Task: estimate the hybrid DFT (HSE06) result for HgSnSeTe [P4/mmm] (remark: doubtful: it includes the strain energy of another functional's geometry).
Answer: energy relative to the Amm2 structure -83.47 meV/atom